α-cristobalite SiO2(101) with 4.9 single silanols per nm², O atom (in C10H24N3O3W; bonded to 2 O) of the adsorbed product of the step O-W(NtBu)2(NMe2)* + O3 → O-W(NtBu)2(NMeCH2-OOOH)* (earlier: W(NtBu)2(NMe2)2 binds at O-H and loses NMe2 as HNMe2), coverage 0.61 per nm² by PBEsol ΔSCF on r2SCAN+rVV10 geometries (remark: its lab check passed, but had no case like this; the product may have lower forms; less sure, as electrons probably drifted into a level that the hole pulls down) -> O 1s core ionization energy (relative to the vacuum level of the surface with no adsorbate, calibrated using one experimental peak) 540.86 eV, O 1s BE shift from the substrate signal 2.92 eV